Calculated properties

Formula	Space group	System	Functional	Remark	Result
amorphous In-Zn-O with In:Zn = 1:2	-	O atom (bonded to 1 In and 2 Zn; to 1 In and 3 Zn without the defect; 1.75 Å from the defect) at interstitial H (charge +1; as a hydroxyl; nearest metals Zn at 2.3 Å, Zn at 2.5 Å, Zn at 2.5 Å, In at 2.6 Å and Zn at 2.7 Å)	HSE06 on r2SCAN geometries	such values missed their lab check; a learned potential made the glass	oxygen-17 quadrupolar coupling C_Q 5.04 MHz
SiH<sub>3</sub>CH<sub>3</sub>* → SiH<sub>2</sub>CH<sub>3</sub>* + H* on Ru/Si-terminated CsCl-type RuSi(110) with 14.4 Si/nm² preadsorbed	-	supercell area of 0.97 nm²	r2SCAN+rVV10//rev-vdW-DF2	the same calculation in rev-vdW-DF2 missed its lab check on clean surfaces' barriers	reaction barrier measured from the adsorbed reactant 0.76 eV; E<sub>TS</sub> relative to the gas-phase reactant 0.46 eV
diamond cubic silicon	#227	Pt–Sn defect pair (Pt<sub>Si</sub>–Sn<sub>Si</sub>), ground-state structure at each charge state q	DD-r2SCAN	the spin is unsure	acceptor ionization energy (0/1−) 0.95 eV; rate of change with pressure of E<sub>T</sub> − E<sub>V</sub> for the (0/-1) level 4 meV/GPa; pressure coefficient of E<sub>C</sub> − ε(0/-1) -21 meV/GPa
the gas-phase ligand exchange SiHCl(CH3)2 + AlH3 → SiH2ClCH3 + AlH2(CH3)	-	-	transition-state theory with Eckart tunneling on ωB97M-V//ωB97X-D3(BJ)	not checked against measurements	decadic logarithm of the reaction rate constant in cm³ per molecule per second at 100 °C in the high-pressure limit -26.2; decadic logarithm of the reaction rate constant in cm³ per molecule per second at 200 °C in the high-pressure limit -23.6; decadic logarithm of the reaction rate constant in cm³ per molecule per second at 300 °C in the high-pressure limit -22.0; decadic logarithm of the reaction rate constant in cm³ per molecule per second at 400 °C in the high-pressure limit -20.8
elementary step H<sub>2</sub>O(ads) + I(ads) → HI(ads) + OH(ads) on the Si-terminated (110) surface of Mo<sub>5</sub>Si<sub>3</sub>	-	-	harmonic transition-state theory on RPBE//rev-vdW-DF2	-	base-10 logarithm of the per-site forward rate constant in s⁻¹ at 200 °C and unit coverages 2.3; base-10 logarithm of the per-site forward rate constant in s⁻¹ at 300 °C and unit coverages 4.0; base-10 logarithm of the per-site forward rate constant in s⁻¹ at 400 °C and unit coverages 5.2; log10 of the reverse rate coefficient in s⁻¹ per surface site at 300 °C, for unit coverages of the reacting species 12.8
a-InGaZnO<sub>4</sub> surface at a coverage of 6.9 OH/nm²	-	band of the bend of OH bonded to Ga and In (mixed with the bend of OH bonded to two Zn; the 3rd highest in wavenumber of 4 such; one mode per cell) at the reacting site after the step O-H* + WF6 → O-WF5* + HF, 1.2 nm² surface cell	r2SCAN+rVV10	one small patch, and a learned potential made the glass; the product may have lower forms	portion of the band attributable to the stated motion 75 %
ZrB2	P6/mmm	dissolved Mn, rich limits set by the pure elements or spontaneous vacancies, ignoring other compounds	optB86b-vdW on r2SCAN geometries	the same calculation in r2SCAN missed its lab check; may not be converged with the cell's size; this route is in doubt	activation energy for Zr-vacancy-mediated diffusion at equilibrium under Zr-rich conditions, referenced to the most stable site 10.57 eV; equilibrium activation energy for diffusion by the Zr vacancy mechanism, relative to its most stable site (B-rich limit) 7.10 eV
β-Si3N4	P63/m	Ge on Si's site next to Si on N's site, charge +2, spin 1/2, on the N site with 3 Si at a mean 1.74 Å, about Cs symmetry, nucleus: N with 3 Si at 1.74 to 1.75 Å, 2.74 Å from the atom with the most spin, mean of 2 alike	hybrid DFT (HSE06)	-	smallest-magnitude principal value of the ¹⁴N hyperfine tensor 9.75 MHz; intermediate-magnitude principal value of the ¹⁴N hyperfine tensor 9.95 MHz; ¹⁴N HFC tensor principal value of greatest magnitude 21.6 MHz; core-polarization correction to the ¹⁴N Fermi-contact hyperfine coupling -3.64 MHz
wurtzite indium nitride	#186	C substituting for In, charge state +1, off-center C, free-carrier scattering neglected, defect concentration 1×10²⁰ cm⁻³, directionally averaged	HSE06 (partly with r2SCAN force constants) + T-matrix and Boltzmann transport	the same calculation in r2SCAN missed its lab check on dopants that give free carriers; the defect's scattering is probably a little low; from a small supercell, whose images affect the defect strongly; rough, as an atom is too loosely held to be harmonic	thermal conductivity (lattice part, 200 K) 24.2 W/(m·K); thermal conductivity (lattice part, 400 K) 19.0 W/(m·K); thermal conductivity (lattice part, 600 K) 15.8 W/(m·K)
amorphous Ga-Zn-O with Ga:Zn = 2:1	-	O atom (bonded to 3 Ga; 2.95 Å from the defect) at interstitial H (charge -1; as H on metal; nearest metals Ga at 1.5 Å, Zn at 2.4 Å, Ga at 2.5 Å, Ga at 2.9 Å and Ga at 3.3 Å)	HSE06 on r2SCAN geometries	such values missed their lab check; a learned potential made the glass; usually not the lowest form at this charge	oxygen-17 quadrupolar coupling C_Q 4.49 MHz
the reaction CH2CCH* → CH2C* + CH* on Al/Ru-terminated RuAl(110)	-	-	harmonic transition-state theory on r2SCAN+rVV10//rev-vdW-DF2	the same calculation in rev-vdW-DF2 missed its lab check on barriers; the slab's lower magnetic state isn't used	log10 k<sub>f</sub>(200 °C) in s⁻¹ 3.9; log10 k<sub>f</sub>(300 °C) in s⁻¹ 5.5; log10 k<sub>f</sub>(400 °C) in s⁻¹ 6.6; log10 of the reverse rate coefficient in s⁻¹ per surface site at 300 °C, for unit coverages of the reacting species -0.9
surface reaction Al(CH<sub>3</sub>CH(CH<sub>2</sub>)CH<sub>3</sub>)(C5H5)(ad) → Al(C5H5)(ad) + CH<sub>3</sub>CH(CH<sub>2</sub>)CH<sub>3</sub>(ad) on Al-terminated Al<sub>3</sub>Ti (110)	-	-	harmonic transition-state theory on RPBE//rev-vdW-DF2	no saddle, as the path falls straight to the products	log10 k<sub>f</sub>(200 °C) in s⁻¹ 10.9; log10 k<sub>f</sub>(300 °C) in s⁻¹ 11.2; log10 k<sub>f</sub>(400 °C) in s⁻¹ 11.4; log10 of the reverse rate coefficient in s⁻¹ per surface site at 300 °C, for unit coverages of the reacting species 7.8
SiO<sub>2</sub>/Si<sub>3</sub>N<sub>4</sub> stack	-	Si atom (bonded to 1 O at 1.61 Å and 3 N at 1.69 to 1.82 Å; bonded to the added O; 2.3 Å into the amorphous Si3N4 from the interface) at interstitial O (charge -2; 2.6 Å into the amorphous Si3N4 from the interface) in a stack	HSE06 ΔSCF	atoms' shifts narrowly missed their lab check; one small model of the interface; the frozen core made Si's shifts 12% too large in test molecules	Si 2p XPS peak shift toward higher binding energy from the average position inside the amorphous Si<sub>3</sub>N<sub>4</sub> before the defect is introduced -0.49 eV
α-In<sub>2</sub>Se<sub>3</sub>-type monolayer of AlInSe<sub>2</sub>Te with Se-Al-Te-In-Se stacking from the bottom	-	reversed form (fourfold metal above) on the polar form's lattice, polar form being the one with its fourfold metal below	HSE06 on r2SCAN+rVV10 geometries	not checked against measurements	calculated band gap 1.2 eV
HF<sub>2</sub>⁻-mediated Ga–O bond scission in the Ga<sub>2</sub>O<sub>3</sub> model cluster GaCl<sub>2</sub>(H<sub>2</sub>O)-OGa(OH)<sub>2</sub>(H<sub>2</sub>O) in water	-	3 additional explicit water molecules, 1 M etchant, pathway in which the metal first binds the incoming group	r2SCAN-D4/SMD//B3LYP-D4	this method missed its lab check; includes the metal's uptake of water; the metal may hold too few waters; forms with a further bridge, which can be much lower, were left out	product-complex free energy at 25 °C, referenced to the free reactants -28.7 kJ/mol
the reaction Cu(P(CH3)3)(acac)* → Cu(CH3C(O)CHC(CH2)O)(P(CH3)3)* + H* on Al/Cu-terminated η2-CuAl(001) (axes b < c < a)	-	acac: acetylacetonate	harmonic transition-state theory on RPBE//rev-vdW-DF2	a bond is so stretched that an adsorbate may be little more than its pieces	log10 of the reverse rate coefficient in s⁻¹ per surface site at 300 °C, for unit coverages of the reacting species 2.5